1. beta-gallium sesquioxide, Ni on the Ga site, Ga site, CN = 6 (O), d_avg = 2.00 Å, M = 0 μB (q = +1), 1 μB (q = 0): DD-r²SCAN (remark: a lower electronic state was found; such values missed their lab check) emission width at 0 K (electron capture at charge +1) 0.56 eV